Co in Fm-3m, solute Ag on the (111) surface, unreconstructed, with the B step (close-packed, with a triangular microfacet), on the vicinal (332) surface with terraces 11.3 Å wide, one Ag per 7.3 Å of step by RPBE on rescaled PBEsol geometries (remark: the same calculation in r2SCAN+rVV10 missed its lab check) => step binding energy (most stable step site vs. most stable terrace site, positive if the step is favored) 0.28 eV, shift in step-edge energy per unit length for terrace-to-step transfer of silver -37 meV/Å, base-10 logarithm of the occupation of the most favourable step site relative to the most favourable terrace site (dilute Boltzmann approximation, 25 °C) 4.7, base-10 logarithm of the occupation of the most favourable step site relative to the most favourable terrace site (dilute Boltzmann approximation, 200 °C) 2.9, base-10 logarithm of the occupation of the most favourable step site relative to the most favourable terrace site (dilute Boltzmann approximation, 400 °C) 2.1
Cu in Fm-3m, atomic bromine adsorbed on the (111) surface, unreconstructed vicinal (557), step type: A (close-packed, square microfacet), terrace width: 12.4 Å, coverage: 1 Br/7.6 Å of step by RPBE on rescaled PBEsol geometries (remark: the same calculation in r2SCAN+rVV10 missed its lab check) => step binding energy (most stable step site vs. most stable terrace site, positive if the step is favored) 0.33 eV, shift in step-edge energy per unit length for terrace-to-step transfer of bromine -42 meV/Å, base-10 logarithm of the occupation of the most favourable step site relative to the most favourable terrace site (dilute Boltzmann approximation, 25 °C) 5.6, base-10 logarithm of the occupation of the most favourable step site relative to the most favourable terrace site (dilute Boltzmann approximation, 200 °C) 3.5, base-10 logarithm of the occupation of the most favourable step site relative to the most favourable terrace site (dilute Boltzmann approximation, 400 °C) 2.5
Rh in Fm-3m, solute Ru on the (111) surface, unreconstructed, with the B step (close-packed, with a triangular microfacet), on the vicinal (332) surface with terraces 12.3 Å wide, one Ru per 8.0 Å of step by LDA on rescaled PBEsol geometries (remark: the same calculation in r2SCAN+rVV10 missed its lab check) => step binding energy (most stable step site vs. most stable terrace site, positive if the step is favored) 0.24 eV, shift in step-edge energy per unit length for terrace-to-step transfer of ruthenium -30 meV/Å, base-10 logarithm of the occupation of the most favourable step site relative to the most favourable terrace site (dilute Boltzmann approximation, 25 °C) 4.0, base-10 logarithm of the occupation of the most favourable step site relative to the most favourable terrace site (dilute Boltzmann approximation, 200 °C) 2.5, base-10 logarithm of the occupation of the most favourable step site relative to the most favourable terrace site (dilute Boltzmann approximation, 400 °C) 1.8
Ru in P6$_{3}$/mmc, atomic phosphorus adsorbed on the (0001) surface, unreconstructed vicinal (01-19) surface, close-packed A-type step (square microfacet), alternating A and B steps, average terrace width 10.5 Å, one P per 8.1 Å of step length by PBEsol (remark: the same calculation in r2SCAN+rVV10 missed its lab check) => step binding energy (most stable step site vs. most stable terrace site, positive if the step is favored) 0.85 eV, shift in step-edge energy per unit length for terrace-to-step transfer of phosphorus -105 meV/Å, base-10 logarithm of the occupation of the most favourable step site relative to the most favourable terrace site (dilute Boltzmann approximation, 25 °C) 14.3, base-10 logarithm of the occupation of the most favourable step site relative to the most favourable terrace site (dilute Boltzmann approximation, 200 °C) 9.0, base-10 logarithm of the occupation of the most favourable step site relative to the most favourable terrace site (dilute Boltzmann approximation, 400 °C) 6.3